We ran DFT-PBEsol on AlZr₄InC₂ [P6̄m2] (cell parameters taken from MgZr₄InC₂) and found that its resistivity ρ at 300 K is 19 uOhm cm.
We ran DFT (LDA) on Ir₂Bi₂SeS [P2₁] and found that its mixing enthalpy with respect to P213 IrBiSe and P213 IrBiS is 10.29 meV/atom.
When AuCu₅Sn₂ [I4/mmm] (cell parameters taken from AuCu₅Ga₂) is calculated with optPBE-vdW, the theoretical band gap Eg is 0.0 eV.
When Pb3CdS2Se2 [R3m] (-3% uniaxial strain along [11-20]) is calculated with DFT-PBEsol, the cell volume per atom is 25 Å³/atom.